First-principles data

We ran ωB97M-V//ωB97X-D3(BJ) on the gas-phase ion-pair formation e⁻ + SnCl4(SMe2) → SnCl3(SMe2)⁺ + Cl⁻ + e⁻ (remark: not checked against measurements) and found that its thermochemical threshold energy at 0 K is 6.53 eV.

When the gas-phase dissociative ionization e⁻ + BMeEt → BMe + C2H5⁺ + 2 e⁻ is calculated with r2SCAN-D4//ωB97X-D3(BJ) (remark: not checked against measurements), the thermochemical threshold energy at 0 K is 11.53 eV.